First-principles data

We ran rev-vdW-DF2//r²SCAN+rVV10 on the etch step (*O)(*Si)(*SiCl)SiCl + HCl(g) → (*O)(*SiCl)SiCl2 + *SiH (HCl breaking the Si-Si back bond; O inserted in one of its back bonds) on Cl/Si(100)-(2×1) with Cl-Si-Si-Cl dimers (1.18 nm² cell) (remark: r2SCAN+rVV10 missed its lab check on barriers; a lower path may exist) and found that its activation barrier (from the adsorbed state) is 1.77 eV, its transition-state energy (relative to the separated reactants) is 1.63 eV, its reverse barrier is 2.16 eV and its overall barrier (largest rise from any state to a later one) is 1.77 eV.

When the reaction OH* + PhSH → SPh* + H2O (PhSH = benzenethiol) on amorphous SiO2 with 4.1 OH per 100 Å² of surface (1.45 nm² cell) is calculated with optB88-vdW//r²SCAN+rVV10 (remark: r2SCAN+rVV10 missed its lab check on barriers; one patch of a glass that a learned potential made; the slab has a lower form), the activation barrier (from the adsorbed state) is 1.93 eV and the transition-state energy (relative to the separated reactants) is 0.76 eV.

We ran rev-vdW-DF2//r²SCAN+rVV10 on the reaction N-H* + Ru(EtCp)2 → N-Ru(EtCp)* + EtCpH (Ru(EtCp)2 = bis(ethylcyclopentadienyl)ruthenium) at a full inhibitor layer of HCOOH (bound by HCOOH + NH2* → CHO2* + NH3; 4.3 per nm²), less one molecule per cell, on amorphous Si3N4 with surface densities of 4.3 NH2 and 4.3 NH per nm² (1.16 nm² cell) (remark: not checked against measurements; an unconfirmed saddle; crowded by its periodic images; its edge-sharing tetrahedra may be unusually reactive; one patch of a glass that a learned potential made; the slab has a lower form) and found that its activation barrier (from the adsorbed state) is 2.97 eV.

When the etch step (*Ge)3GeH + HBr(g) → (*Ge)2GeHBr + *GeH (HBr breaking the Ge-Ge back bond) on Ge(111), with one H on each top Ge atom (1.25 nm² cell) is calculated with RPBE//r²SCAN+rVV10 (remark: r2SCAN+rVV10 missed its lab check on barriers), the activation barrier (from the adsorbed state) is 1.79 eV, the transition-state energy (relative to the separated reactants) is 1.84 eV, the reverse barrier is 1.11 eV and the overall barrier (largest rise from any state to a later one) is 1.84 eV.

When the etch step *TiF2 + HF(g) → *TiF2-F + H (on 1 F) (HF splitting its H-F bond) on fluorinated anatase TiO2(101), with 5.2 terminal F and 5.2 bridging F per nm² (1.16 nm² cell) is calculated with RPBE//r²SCAN+rVV10 (remark: not checked against measurements), the activation barrier (from the adsorbed state) is 1.02 eV and the transition-state energy (relative to the separated reactants) is 1.02 eV.

When the reaction GeH4(g) + H* → GeH3* + H2(g) (exchange with a surface group; the molecule's Ge atom gives one of its own H atoms to the leaving group, and takes the surface's) at a surface Si atom on unrelaxed (coherent) Si0.5Ge0.5(001)-(2×1) layer with the in-plane lattice of Si, −2.0% strain, H-terminated surface (2.36 nm² cell) is calculated with ωB97M-V//r²SCAN+rVV10 (remark: not checked against measurements; a lower path may exist; one random arrangement of the alloy), the activation barrier (from the adsorbed state) is 2.26 eV, the transition-state energy (relative to the separated reactants) is 1.98 eV, the reverse barrier (from the adsorbed products) is 2.30 eV and the overall barrier (largest rise from any state to a later one, desorption included) is 2.26 eV.